Computed values

Formula	Symmetry	System	Theory	Remark	Result
MoPtNi₄	F-43m	neutral Pt vacancy, 24 atoms/cell	r²SCAN	-	density of electronic states g(E) within roughly 0.4 eV on either side of the Fermi level 0.989 states/eV per atom
Na₆MgSn₂ (001)	C2/m	9.2-Å-thick slab	r²SCAN	-	surface formation energy 0.26 J/m^2
TlSnCl₃ (thallium trichlorostannate)	P-1	-	rVV10	-	unit-cell parameter a 4.238 Å; b 8.366 Å; c lattice constant 8.655 Å
CdCN₂ (cadmium carbodiimide)	I-42d	-	LDA	doubtful: it includes the strain energy of another functional's geometry	formation energy -0.01 eV atom⁻¹
Ti₂CoGa₃ (10-10)	P6₃/mmc	8.7-Å-thick slab	HSE06	-	computed band gap Eg 0.00 eV
Y6Ga2Al	P-62m	(10-10) surface, 20.2 Å film	PBEsol	-	surface formation energy 1.09 J/m^2
NbWO₄ (110)	I4₁md	7.3-Å-thick slab	PBEsol+DMFT	-	maximum long-time d-shell magnetic moment in the paramagnetic phase 0.044 Bohr magnetons; largest instantaneous d-shell moment m_inst 1.454 Bohr magnetons; quasiparticle mass enhancement factor m*/mb 1.018
Ca₃Al₄Sn₂	P31m	As incorporated on the Sn sublattice, 1 out of 6	r²SCAN	-	unit-cell parameter a 7.288 Å; c lattice constant 4.571 Å; average bond length at the dopant site (9 nearest neighbors) 3.029 Å; relative variation of the volume per atom -1.741 %
Ba₃PdSn₃	P-1	neutral Pd vacancy, 28-atom simulation cell, with respect to the elemental phases	PET-OMAD-S (machine-learned potential)	-	energy of formation 1.60 eV
Hf₂CuIn (100)	I4/mmm	6.6-Å-thick slab	PBEsol	-	density of electronic states g(E) within roughly 0.2 eV on either side of the Fermi level 1.187 states/eV per atom
ilmenite-type calcium tin oxide (11-20)	-	8.3-Å-thick slab	HSE06	-	computed minimum direct band gap 3.784 eV
Ca2Ga3Al	-	(010) film, about 9 Å thick (on the ordered crystal's own axes), with Zn for the outermost Al	PBEsol	-	density of electronic states g(E) within roughly 0.2 eV on either side of the Fermi level 0.561 states/eV per atom